- GaF₃(01-12) (5-fold-coordinated site), reaction Ga* + 3 F* + 3 SiBr4(g) → Ga vacancy + GaBr3(g) + 3 SiFBr3(g) at a top Ga atom (originally bonded to 5 F), A = 2.01 nm² per surface cell: ωB97M-V//r²SCAN+rVV10 (remark: r2SCAN+rVV10 missed its lab check on which materials etch) energy of the overall reaction per atom removed 1.35 eV
- HfF4(100), reaction Hf* + 4 F* + 3 NH3(g) → Hf vacancy + HfF(NH2)3(g) + 3 HF(g) at a top Hf atom (originally bonded to 6 F), 1.52 nm² cell: rev-vdW-DF2//r²SCAN+rVV10 (remark: r2SCAN+rVV10 missed its lab check on which materials etch) energy of the overall reaction per atom removed 6.24 eV